{"formula": "IrPSb", "sg": "P21/c", "case": "under biaxial strain of +1.6% in the (001) plane", "xc": "hybrid DFT (HSE06)", "calculated direct band gap [eV]": 1.480, "strain energy [meV/atom]": 11.28, "mean in-plane stress (negative in compression) [GPa]": 6.080}
{"formula": "Al4AuCuSc6", "sg": "I4/mmm", "xc": "DFT (r2SCAN)", "calculated band gap [eV]": 0.00}
{"formula": "O6PbTi2Zr", "sg": "Fm-3m", "case": "P = 8 GPa", "xc": "MACE-MPA-0 (machine-learned potential)", "mean atomic volume [Å³ per atom]": 11.7}
{"formula": "Ag3AuIn8", "sg": "P422", "xc": "DFT (PBEsol)", "calculated band gap [eV]": 0.00}
{"formula": "BrF3Ge", "sg": "Cmc21", "case": "P = 3 GPa", "xc": "rVV10", "mean atomic volume [Å³ per atom]": 16.9}
{"formula": "Au6SbTa", "sg": "P4/mmm", "case": "at the lattice parameters of TaPd6Sb", "xc": "DFT (PBEsol)", "bulk elastic modulus [GPa]": 333}
{"formula": "Se6Sn7Te", "sg": "C2/m", "xc": "DFT (PBEsol)", "calculated band gap [eV]": 0.00}
{"formula": "Cr3Pt4", "sg": "I4/mmm", "xc": "PET-OMat-S (machine-learned potential)", "mean atomic volume [Å³ per atom]": 14.0}
{"formula": "MgOPb3", "sg": "Pm-3m", "xc": "hybrid DFT (HSE06)", "calculated band gap [eV]": 0.00}
{"formula": "GdHS", "sg": "P4/nmm", "case": "P = 2 GPa", "xc": "SevenNet-0 (machine-learned potential)", "mean atomic volume [Å³ per atom]": 15.7}
{"formula": "beta-ZrSi", "sg": "Cmcm", "xc": "DFT (PBEsol)", "DOS near E_F (about ±0.2 eV) [states/eV per atom]": 0.268, "average Fermi velocity [10⁵ m/s]": 4.922}
{"formula": "Ga2GeMgN4", "sg": "Pmm2", "xc": "DFT (PBEsol)", "electron effective mass m* [mₑ]": 0.18}